Sr2Ca2SiGe in Imma / DFT-LDA (remark: doubtful: it includes the strain energy of another functional's geometry) / SrCaGe–SrCaSi mixing energy (P4/nmm endmembers as reference): 0.107 meV atom⁻¹
Sr$_{4}$Ca$_{4}$Si$_{3}$Ge in I4mm / HSE (remark: doubtful: it includes the strain energy of another functional's geometry) / SrCaGe–SrCaSi mixing energy (P4/nmm endmembers as reference): 0.027 meV atom⁻¹